Pb4Se3Te(110) (P4/mmm, #123), 12.4 Å thin film by PBEsol -> electron affinity 3.8 eV
intermetallic FeCo4Ga3 (P4/mmm, #123), Cu_Fe, 1-in-4 replacement by PBEsol (remark: doubtful) -> net spin moment of the cell 15.26 μB
In3Se4 (indium selenide) (R-3m, #166), Be_In (3-fold site), 1-in-12 replacement by r²SCAN+D3(BJ) (remark: doubtful) -> substitution energy -0.1 eV
Sr3InRhO6 (R-3c), Ni substituting for Rh, 1 in 4 by r2SCAN -> lattice constant a 9.634 Å, lattice constant c 11.35 Å, mean distance from the doped site to its 6 nearest neighbours 2.013 Å, change in volume per atom -0.657 %